Calculations on the (001) surface of Sc3SiSe2 (Immm) (11.5 Å film) with r²SCAN+D3(BJ)-ATM+SOC yield a work function Φ of 3.05 eV. With r2SCAN, we obtain for the monoclinic Rh4Co (0 0 1) surface (C2/m) (d_slab = 5.6 Å) a work function Φ of 4.77 eV. With PBEsol, we obtain for the monoclinic La3Au4Sn2 (0 1 0) surface (C2/m) (d_slab = 7.0 Å) a work function Φ of 3.77 eV. Calculations on the (110) surface of ZrRuSb (F-43m) (11.1 Å film) with r2SCAN yield a work function Φ of 3.87 eV. With LDA, we obtain for the orthorhombic TaAu5 (0 1 0) surface (Amm2) (d_slab = 4.2 Å) a work function Φ of 4.98 eV. Calculations on a (001) film of YIr4Ga6 (about 9 Å thick (on the ordered crystal's own axes), with Ge for the outermost Ga) with LDA yield a work function Φ of 5.14 eV. With vdW-DF-C09, we obtain for the orthorhombic SrAg2InGa (0 1 0) surface (Imm2) (d_slab = 8.9 Å) a work function Φ of 3.21 eV. With HSE06, we obtain for the tetragonal Ti2Sn (0 0 1) surface (I4/mmm) (d_slab = 18.0 Å) a work function Φ of 3.75 eV. With PBEsol, we obtain for the MoB-type tungsten monoboride (1 0 0) surface (d_slab = 4.7 Å) a work function Φ of 4.63 eV. Calculations on the (100) surface of Sr2NiH5 (I4mm) (5.2 Å film) with r²SCAN+rVV10 yield a work function Φ of 2.17 eV. With r2SCAN, we obtain for a nitrogen-for-selenium substitution (site 4 of 5) in a sheet of ordered PtS0.75Se1.25 (10% N doping) (remark: doubtful) a work function Φ of 5.33 eV. Calculations on the (100) surface of HfTi2C3 (I4/mmm) (9.4 Å film) with HSEsol yield a work function Φ of 3.63 eV. Calculations on the cubic Co6BSn2 (1 1 1) surface (Fm-3m) (d_slab = 17.2 Å) with r2SCAN yield a work function Φ of 4.36 eV. With AM05, we obtain for the (001) surface of La3NPSb (P21/m) (9.2 Å film) a work function Φ of 2.45 eV. With SG4, we obtain for the orthorhombic ScAg2Zn (1 1 0) surface (Cmcm) (d_slab = 10.2 Å) a work function Φ of 3.64 eV. Calculations on an ultrathin sheet of tetragonal UNI (P4/nmm) (1L) with BEEF-vdW (remark: doubtful) yield a work function Φ of 4.74 eV. With HISS, we obtain for the trigonal Pd2TeSe6 (0001) surface (P-31m) (d_slab = 9.7 Å) (remark: doubtful) a work function Φ of 5.22 eV. With optB88-vdW, we obtain for the tetragonal LaAuCuGa2 (1 1 0) surface (P4/nmm) (d_slab = 6.5 Å) a work function Φ of 3.60 eV. With HSE06, we obtain for a (11-20)-oriented surface of kotulskite (palladium monotelluride) (d_slab = 10.4 Å) a work function Φ of 4.75 eV. With r2SCAN, we obtain for the (001) surface of LaAu4 (I4/mmm) (9.7 Å film) a work function Φ of 3.83 eV. Calculations on the L12 Pd3Ag (1 1 1) surface (d_slab = 6.8 Å) with HSE06 yield a work function Φ of 5.11 eV. Calculations on the tetragonal Hf4FePt (1 0 1) surface (P4/mcc) (d_slab = 8.3 Å) with PBEsol yield a work function Φ of 3.91 eV. Calculations on the (10-10) surface of Ag3Cu (R-3m) (8.1 Å film) with HSE06 yield a work function Φ of 4.12 eV. Calculations on a (10-10) film of MgLaCu2 (about 8 Å thick, with Au for the outermost Cu) with HSE03 yield a work function Φ of 3.33 eV.